Calculated properties

[DD-PBE0 on HSE06 geometries] aluminium nitride (AlN), Be_Al–Sc_Al pair, charge 0, spin 1/2, about C1 symmetry, nucleus: Be with 3 N at 1.68 to 1.74 Å, part of the defect, 2.6 Å from the atom with the most spin: ⁹Be Fermi contact parameter = 0.98 MHz, axial component b of the beryllium-9 hyperfine tensor (A∥ = A_iso + 2b) = -0.55 MHz, e²qQ/h (⁹Be) = 2.03 MHz, spin density integrated over the atom's Voronoi cell = 0.006 electrons
[r2SCAN on HSE06 geometries] gallium mononitride (GaN), P_N–Be_i pair, charge +1, spin 1/2, about Cs symmetry, nucleus: Be with 2 N at 1.73 Å, 1 P at 2.09 Å and 5 Ga at 2.23 to 2.42 Å, part of the defect and with the most spin (remark: this charge is never the stable one): ⁹Be Fermi contact parameter = -71.6 MHz, axial component b of the beryllium-9 hyperfine tensor (A∥ = A_iso + 2b) = -4.14 MHz, e²qQ/h (⁹Be) = 0.41 MHz, spin density integrated over the atom's Voronoi cell = 0.323 electrons
[HSE06 hybrid DFT] 4H-SiC (P63mc), Be on Si's site next to Be on Si's site, 4H polytype, charge -1, spin 1/2, on the hexagonal site of Si and the hexagonal site of Si, about C1 symmetry, nucleus: Be with 3 C at 1.80 to 1.81 Å, part of the defect, 3.86 Å from the atom with the most spin: ⁹Be Fermi contact parameter = 0.16 MHz, axial component b of the beryllium-9 hyperfine tensor (A∥ = A_iso + 2b) = -0.18 MHz, e²qQ/h (⁹Be) = 2.12 MHz, quadrupolar asymmetry parameter η_Q = 0.06, spin density integrated over the atom's Voronoi cell = -0.002 electrons
[DD-PBE0 on HSE06 geometries] β-Ga2O3 (C2/m), Be on Ga's site next to interstitial Li, charge +1, spin 1/2, on the Ga site with 4 O at a mean 1.84 Å, about Cs symmetry, nucleus: Be with 3 O at 1.56 to 1.58 Å and 1 Li at 2.34 Å, part of the defect, 2.74 Å from the atom with the most spin: ⁹Be Fermi contact parameter = 0.39 MHz, axial component b of the beryllium-9 hyperfine tensor (A∥ = A_iso + 2b) = -0.44 MHz, e²qQ/h (⁹Be) = 2.06 MHz, spin density integrated over the atom's Voronoi cell = -0.002 electrons